{"formula": "CdIn2O4", "sg": "I41/amd", "case": "C substituting for O, 1 in 16", "xc": "DD-RSH-CAM", "calculated widest gap in the density of states around E_F [eV]": 1.658, "calculated energy gap between occupied and unoccupied states [eV]": 1.658, "net μ_spin per cell [μ_B]": 2, "largest on-site spin moment [μ_B]": 0.748}
{"formula": "MnFeCoPd", "sg": "P4mm", "case": "(110) surface, 7.7 Å film", "xc": "HSE06", "calculated bandgap energy [eV]": 0.0}
{"formula": "HfPt2Si2", "sg": "I4/mmm", "case": "(1 0 0) surface plane, t_film = 5.9 Å", "xc": "vdW-DF-C09", "remark": "doubtful: it includes the strain energy of another functional's geometry", "E_surf [J/m^2]": 1.9}
{"formula": "Pd4Au2Ag", "sg": "P1", "case": "neutral Au vacancy defect (next to 2 Ag, 2 Au and 8 Pd), 28 atoms per supercell", "xc": "HSE06", "electronic DOS in a window of about ±0.4 eV centered on the Fermi energy [states/eV per atom]": 0.690}
{"formula": "Ga4Al2P3As3", "sg": "P-4m2", "case": "Sn substituting for Ga (site 1 of 2), 1 in 16", "xc": "HSE06", "remark": "doubtful", "substitutional energy [eV]": 2.0}
{"formula": "CoPd2Ni5", "sg": "Immm", "case": "(001) surface, 15.0 Å film", "xc": "r²SCAN", "E_surf [J/m^2]": 2.1}
{"formula": "ordered Si0.5Sn0.5", "sg": "P63mc", "case": "(11-20) surface plane, 6.3 Å film with H-terminated surfaces", "xc": "r²SCAN+rVV10", "valence band maximum below the vacuum level [eV]": 5.2}
{"formula": "MgHf2Ni9", "sg": "P4/mmm", "case": "Ti replacing Hf, 1 of 8 replaced", "xc": "GGA-PBEsol", "electronic DOS in a window of about ±0.4 eV centered on the Fermi energy [states/eV per atom]": 0.877, "DOS spin polarization near E_F [%]": -19.72, "net μ_spin per cell [μ_B]": 4.165, "largest on-site spin moment [μ_B]": 0.347}
{"formula": "L12 Pt3Ag", "sg": "Pm-3m", "case": "Ni substituting for Ag, 1 in 8", "xc": "MGGAC", "electronic DOS in a window of about ±0.4 eV centered on the Fermi energy [states/eV per atom]": 0.888}
{"formula": "Zr2Ir3PtSi4", "sg": "P-4m2", "case": "neutral Ir vacancy defect (5-fold site), 40 atoms per supercell", "xc": "GGA-PBEsol", "electronic DOS in a window of about ±0.4 eV centered on the Fermi energy [states/eV per atom]": 0.385}
{"formula": "ordered Mg1.5Zn0.5SnO4", "sg": "Imm2", "xc": "LC-ωPBE", "calculated widest gap in the density of states around E_F [eV]": 9.917, "calculated energy gap between occupied and unoccupied states [eV]": 9.917}
{"formula": "InCrO3", "sg": "R-3", "xc": "SevenNet-0 (machine-learned potential)", "min. optical phonon freq. at Γ (imag. as negative) [cm⁻¹]": 125.8}
{"formula": "Ba3Al2Ge2", "sg": "Immm", "case": "(1 0 0) surface plane, t_film = 10.8 Å", "xc": "r²SCAN", "mean nearest-neighbour distance [Å]": 2.947, "film thickness t from the outermost nuclear positions [Å]": 9.394, "shortest interatomic contact [Å]": 2.442}
{"formula": "ilmenite-type magnesium metagermanate", "case": "(10-11) surface plane, t_film = 12.3 Å", "xc": "GGA-PBEsol", "electron affinity χ [eV]": 3.5}
{"formula": "Nb3Te4", "sg": "P63/m", "case": "Zr replacing Nb, 1 of 12 replaced", "xc": "PET-OMat-S (machine-learned potential)", "substitutional energy [eV]": -0.9}
{"formula": "LaBiO2Te", "sg": "I4mm", "xc": "GGA-PBEsol", "volume [Å3/atom]": 21}
{"formula": "ordered Hg0.2Zn0.8S0.2Te0.8", "sg": "R3m", "case": "(11-20) surface plane, t_film = 4.3 Å", "xc": "r²SCAN", "E_surf [J/m^2]": 0.2}
{"formula": "Au2Cu", "sg": "P-62m", "case": "(10-10) surface plane, t_film = 13.0 Å", "xc": "r²SCAN+D3(BJ)", "electronic DOS in a window of about ±0.2 eV centered on the Fermi energy [states/eV per atom]": 0.289}
{"formula": "lithium ozonide", "sg": "Imm2", "case": "(1 0 0) surface plane, t_film = 5.4 Å", "xc": "MS1", "valence band maximum below the vacuum level [eV]": 5.8}
{"formula": "RhPdNiAl", "sg": "F-43m", "xc": "GGA-PBEsol", "net spin moment [Bohr magnetons per atom]": 0.2}
{"formula": "BaCu6As2", "sg": "P4/mmm", "xc": "HSEsol", "electronic DOS in a window of about ±0.4 eV centered on the Fermi energy [states/eV per atom]": 0.172}
{"formula": "dihafnium silicide", "case": "film with its surfaces parallel to the (100) planes, thickness ≈ 10 Å, Zr substituted for the outermost Hf", "xc": "HSE06", "calculated bandgap energy [eV]": 0.0}
{"formula": "Ga2STe2", "sg": "Imm2", "case": "neutral S interstitial, 35-atom cell", "xc": "r²SCAN", "calculated widest gap in the density of states around E_F [eV]": 1.576, "calculated energy gap between occupied and unoccupied states [eV]": 1.576}
{"formula": "La2Au4GaGe3", "sg": "P-4m2", "case": "Tl replacing Ga, 1 of 4 replaced", "xc": "HSEsol", "electronic DOS in a window of about ±0.4 eV centered on the Fermi energy [states/eV per atom]": 0.286}